rev-vdW-DF2 gives one Ru atom filling a single Si vacancy 5.0 Å beneath the Ni/Si-terminated (010) facet of NiSi (axes b < a < c) a height of Ru above the clean surface's top atoms of -4.80 Å, a displacement of Ru from the lattice site of 0.41 Å, a distance from Ru to the nearest Ni of 2.41 Å, a distance from Ru to the nearest Si of 2.43 Å, a Bader charge of Ru of -0.23 e and a largest displacement of a host atom of 0.51 Å.